According to r2SCAN+U, NaFeAmWO6 in P21 has a net moment of 0.2 μB per atom.